Compound  Symmetry  Functional  Volume [Å^3/atom]
Nb3S4  Pmma, No. 51  r2SCAN  17.7
Ti2NiGe2  Pmc21  r2SCAN  14.6
CrGe4  Pmma, No. 51  r2SCAN  21.1
B6GaTi4  P-6m2, No. 187  r2SCAN  10.0
YCo10Al2  Immm  r2SCAN  12.6
GeO5Ru2  I4_1/amd, No. 141  r2SCAN  12.2
Co4Sn5  P-3m1  r2SCAN  25.2
IrMoO6  P2_1/c, No. 14  r2SCAN  12.7
beta-NNb2  -  r2SCAN  13.5
SrTa3O4  I4/mcm  r2SCAN  14.3
BiINa2O6  R-3, No. 148  r²SCAN+rVV10  13.2
Ba2S5W  I4mm, No. 107  r2SCAN  27.7
CoNi2P  I-4, No. 82  r²SCAN+rVV10  10.7
Ir2Si3  Cmc21  r2SCAN  14.4
Ta2ReOs3Al2  Pn-3m  r2SCAN  14.9
C2CoThY  I4mm, No. 107  r2SCAN  16.8
Al2N3Y  Cmc2_1, No. 36  r2SCAN  12.4
MgSb2Sn2  R-3m, No. 166  r²SCAN+rVV10  28.1
Ag4Au3Ca3  P2_1/m, No. 11  r2SCAN  21.9
Ba11Ir3O22  C222_1, No. 20  r2SCAN  16.5
Ca2O6ReTi  P2_1/c, No. 14  HSE06  11.4
MoO4Sn2  P2_1/c, No. 14  r²SCAN+rVV10  15.6
AsLa4O2  P3m1, No. 156  r²SCAN+rVV10  27.7
InLa2NiO6  Pmc2_1, No. 26  r²SCAN+U  12.9